thallium arsenic selenide (Tl$_{3}$AsSe$_{3}$) (R3m) was studied in r2SCAN+rVV10 and r2SCAN, where its largest shear thickness coupling k2 equals 5.1 %, its largest clamped film e31f equals 0.46 C/m² and its largest harvesting figure equals 1.0 GPa.
SrNi3(CO3)4 (R32) was studied in r2SCAN+U and HSE06, where its largest shear thickness coupling k2 equals 7.2 %, its largest clamped film e31f equals 0.84 C/m² and its largest harvesting figure equals 9.9 GPa.
Within r2SCAN, CaAlSiH (P3m1) is found to have a largest shear thickness coupling k2 of 5.8 %, a largest clamped film e31f of 0.61 C/m² and a largest harvesting figure of 2.0 GPa.
Within r2SCAN+rVV10 and r2SCAN, sulvanite Cu$_{3}$NbTe$_{4}$ is found to have a largest shear thickness coupling k2 of 0.4 %, a largest clamped film e31f of 0.10 C/m² and a largest harvesting figure of 0.1 GPa.
Within r2SCAN and HSE06, InLa3MnS7 (P6_3) is found to have a largest shear thickness coupling k2 of 11.9 %, a largest clamped film e31f of 0.94 C/m² and a largest harvesting figure of 4.0 GPa.
Within r2SCAN, La$_{2}$CuAlS$_{5}$ (Cmc2$_{1}$) is found to have a largest shear thickness coupling k2 of 3.1 %, a largest clamped film e31f of 0.85 C/m² and a largest harvesting figure of 3.6 GPa.
Within r2SCAN, BaZn$_{2}$(BO$_{3}$)$_{2}$ (P2$_{1}$2$_{1}$2$_{1}$) is found to have a largest shear thickness coupling k2 of 1.0 %, a largest clamped film e31f of 0.37 C/m² and a largest harvesting figure of 1.2 GPa.
Within r2SCAN+rVV10 and r2SCAN, Ba2YInSe5 (Cmc21) is found to have a largest shear thickness coupling k2 of 0.7 %, a largest clamped film e31f of 0.24 C/m² and a largest harvesting figure of 0.5 GPa.
ferroelectric tin thiohypodiphosphate was studied in r2SCAN, where its largest shear thickness coupling k2 equals 16.1 %, its largest clamped film e31f equals 0.77 C/m² and its largest harvesting figure equals 1.6 GPa.
Within r2SCAN, KNaNbOF$_{5}$ (Pna2$_{1}$) is found to have a largest shear thickness coupling k2 of 1.6 %, a largest clamped film e31f of 0.15 C/m² and a largest harvesting figure of 0.45 GPa.
Li$_{2}$SrSnS$_{4}$ (I-42m) was studied in r2SCAN, where its largest shear thickness coupling k2 equals 7.6 %, its largest clamped film e31f equals 0.62 C/m² and its largest harvesting figure equals 4.0 GPa.
Within r2SCAN+rVV10 and r2SCAN, YAlSe$_{3}$ (Pm) is found to have a largest shear thickness coupling k2 of 5.0 %, a largest clamped film e31f of 0.68 C/m² and a largest harvesting figure of 4.0 GPa.
InAlP2 (I-42d) was studied in r2SCAN, where its largest shear thickness coupling k2 equals 0.0 %, its largest clamped film e31f equals 0.04 C/m² and its largest harvesting figure equals 0 GPa.
BaAg$_{2}$GeS$_{4}$ (I222) was studied in r2SCAN, where its largest shear thickness coupling k2 equals 0.2 %, its largest clamped film e31f equals 0.16 C/m² and its largest harvesting figure equals 0.19 GPa.
Within r2SCAN+rVV10 and r2SCAN, Cs2Ag2ZrTe4 (C222) is found to have a largest shear thickness coupling k2 of 0.3 %, a largest clamped film e31f of 0.07 C/m² and a largest harvesting figure of 0.07 GPa.
CuMg2AlSe4 (I-42m) was studied in r2SCAN, where its largest shear thickness coupling k2 equals 2.1 %, its largest clamped film e31f equals 0.21 C/m² and its largest harvesting figure equals 0.7 GPa.
Within r2SCAN, Na$_{3}$Y(CO$_{3}$)$_{3}$ (Ama2) is found to have a largest shear thickness coupling k2 of 3.9 %, a largest clamped film e31f of 0.32 C/m² and a largest harvesting figure of 1.7 GPa.
Zn3CoFe8O16 (P-4m2) was studied in r2SCAN+U and HSE06, where its largest shear thickness coupling k2 equals 0.0 %, its largest clamped film e31f equals 0.02 C/m² and its largest harvesting figure equals 0 GPa.
HgZnSe$_{2}$ (Pmn2$_{1}$) was studied in r2SCAN+rVV10 and r2SCAN, where its largest shear thickness coupling k2 equals 2.0 %, its largest clamped film e31f equals 0.35 C/m² and its largest harvesting figure equals 0.96 GPa.
Ba$_{4}$Lu$_{6}$O$_{13}$ (Iba2) was studied in r2SCAN, where its largest shear thickness coupling k2 equals 0.3 %, its largest clamped film e31f equals 0.48 C/m² and its largest harvesting figure equals 1.4 GPa.
Within r2SCAN, BeGeAsP (Cc) is found to have a largest shear thickness coupling k2 of 0.3 %, a largest clamped film e31f of 0.18 C/m² and a largest harvesting figure of 0.3 GPa.
Within r2SCAN+rVV10 and r2SCAN, indium sulfide (In$_{2}$S$_{3}$) (Imm2) is found to have a largest shear thickness coupling k2 of 8.6 %, a largest clamped film e31f of 0.34 C/m² and a largest harvesting figure of 1.6 GPa.
Mg$_{2}$SeS (P3m1) was studied in r2SCAN, where its largest shear thickness coupling k2 equals 7.9 %, its largest clamped film e31f equals 0.47 C/m² and its largest harvesting figure equals 3.4 GPa.
MgCdTeSe (Cc) was studied in r2SCAN+rVV10 and r2SCAN, where its largest shear thickness coupling k2 equals 2.1 %, its largest clamped film e31f equals 0.22 C/m² and its largest harvesting figure equals 0.63 GPa.
Within r2SCAN+U and HSE06, TiV$_{7}$O$_{12}$ (P1) is found to have a largest shear thickness coupling k2 of 4.9 %, a largest clamped film e31f of 1.31 C/m² and a largest harvesting figure of 6.3 GPa.
TlSbP$_{2}$Se$_{6}$ (P2$_{1}$) was studied in r2SCAN+rVV10 and r2SCAN, where its largest shear thickness coupling k2 equals 3.3 %, its largest clamped film e31f equals 0.31 C/m² and its largest harvesting figure equals 0.49 GPa.
Within r2SCAN+rVV10 and r2SCAN, CsSmSiS4 (P212121) is found to have a largest shear thickness coupling k2 of 0.0 %, a largest clamped film e31f of 0.04 C/m² and a largest harvesting figure of 0.02 GPa.
Within r2SCAN+rVV10 and r2SCAN, P$_{2}$TeS$_{6}$ (R3) is found to have a largest shear thickness coupling k2 of 26.1 %, a largest clamped film e31f of 1.57 C/m² and a largest harvesting figure of 8.4 GPa.
Within r2SCAN, Ca5TiN4F2 (Amm2) is found to have a largest shear thickness coupling k2 of 35.8 %, a largest clamped film e31f of 1.78 C/m² and a largest harvesting figure of 24.5 GPa.
Within r2SCAN, MgGa2SiAs4 (I-42m) is found to have a largest shear thickness coupling k2 of 0.1 %, a largest clamped film e31f of 0.06 C/m² and a largest harvesting figure of 0 GPa.
LaSiO3F (P-62c) was studied in r2SCAN, where its largest shear thickness coupling k2 equals 8.9 %, its largest clamped film e31f equals 1.00 C/m² and its largest harvesting figure equals 9.1 GPa.
Li2O2 (P-6m2) was studied in r2SCAN, where its largest shear thickness coupling k2 equals 13.0 %, its largest clamped film e31f equals 1.02 C/m² and its largest harvesting figure equals 15.0 GPa.